DFT results

We ran PET-OMAD-S (machine-learned potential) on Cu1 Ru1 Sc2 (Fm3̄m, #225) and found that its formation energy is -0.46 eV/atom. We ran SCAN+rVV10 on Ir2 Ni1 Os1 Ta2 Zn2 (P4̄m2, #115) and found that its formation energy is -0.44 eV/atom.